First-principles data

1. amorphous SiO₂ with 4.1 OH/nm², reaction O-H* + O-GaEt2* → (O)2GaEt* + C2H6 (later ligand exchange; following O-H* + GaEt3 → O-GaEt2* + C2H6; the grafted Ga is bonded to one O and one OH of the surface), surface supercell of 1.45 nm²: transition-state theory on HSE06-D3(BJ)//r2SCAN+rVV10 (remark: r2SCAN+rVV10 missed its lab check on barriers; one patch of a glass that a learned potential made) log10 of the rate constant of crossing the barrier in s⁻¹ (100 °C) -0.8, log10 of the rate constant of crossing the barrier in s⁻¹ (200 °C) 2.0, log10 of the rate constant of crossing the barrier in s⁻¹ (300 °C) 3.8, log10 of the rate constant of crossing the barrier in s⁻¹ (400 °C) 5.1
2. (101̄0) surface of β-Si₃N₄ covered with NH₂ (4.5 nm⁻²) and NH (4.5 nm⁻²), reaction NH2* + aniline → NHPh* + NH3 (surface group's replacement), simulation cell of area 1.32 nm²: transition-state theory on rev-vdW-DF2//r2SCAN+rVV10 (remark: not checked against measurements) log10 of the rate constant of crossing the barrier in s⁻¹ (from the adsorbed state, 100 °C) -8.7, log10 of the rate constant of crossing the barrier in s⁻¹ (from the adsorbed state, 200 °C) -4.1, log10 of the rate constant of crossing the barrier in s⁻¹ (from the adsorbed state, 300 °C) -1.1, log10 of the rate constant of crossing the barrier in s⁻¹ (from the adsorbed state, 400 °C) 1.0